formula & symmetry & case & method & result \\
\hline
stannite-type Cu₂HgSnTe₄ & - & (001)-plane biaxial strain: +2.25% & SOGGA & lowest optical phonon at the zone centre (negative if imaginary) 35.73 cm⁻¹ \\
LaFe₂C₂ & I4/mmm, #139 & (001)-plane biaxial strain: +3% & r²SCAN & lattice constant a 3.544 Å; lattice constant c 10.09 Å; density 7.200 g/cm³; mean distance to the nearest neighbour 2.158 Å; shortest distance from C to its first shell of neighbours 1.933 Å; longest distance from C to its first shell of neighbours 1.933 Å \\
HfZrMoTe₆ & P3m1, #156 & - & rVV10 & density of states within about 0.2 eV of the Fermi level 0.464 states/eV per atom; shear modulus (Hill average) 21.33 GPa; Young's modulus (Hill average) 52.80 GPa; elastic constant C11 75.80 GPa; elastic constant C12 17.73 GPa; elastic constant C13 19.26 GPa \\
In₂GaN₃ & P3m1, #156 & - & r²SCAN & energy of formation -0.20 eV per atom \\